First-principles data

compound, space group, theory, E_hull [meV/atom], cohesion energy [eV/atom], D_calc [g/cc]
monoclinic InSCl, P21/c, r2SCAN+rVV10, 0.0, 3.43, 4.12